First-principles data

In4N2PSb (space group #8) / r2SCAN+rVV10 / E_form: 0.22 eV per atom
Ga2SeSTe (space group Cc) / B1WC / strong-absorption onset (α = 10 μm⁻¹): 3.189 eV / R(589 nm): 20.91 % / n(589 nm): 2.685 / optical extinction coefficient at a wavelength of 589 nm: 0.000 / n(193 nm): 2.350 / optical extinction coefficient at a wavelength of 193 nm: 2.121